When NiInZrSe₃ in No. 11 is calculated with r2SCAN, the PDOS(E_F) of nickel 3d orbitals per eV per atom of Ni is 1.31, the PDOS(E_F) of indium 5s orbitals per eV per atom of In is 0.11, the PDOS(E_F) of indium 5p orbitals per eV per atom of In is 0.050, the PDOS(E_F) of zirconium 4d orbitals per eV per atom of Zr is 0.25 and the PDOS(E_F) of selenium 4p orbitals per eV per atom of Se is 0.22. We ran r2SCAN on KCu5V3O13 in P-1 and found that its V–O nearest-neighbor distance is 1.66 Å, its Cu–O nearest-neighbor distance is 1.87 Å and its K–O nearest-neighbor distance is 2.75 Å.